First-principles data

| Compound | Space group | Functional | Lowest optical phonon at the zone centre (negative if imaginary) [cm⁻¹] |
|---|---|---|---|
| HfZr5C4 | C2/m | MACE-MPA-0 (machine-learned potential) | 125.2 |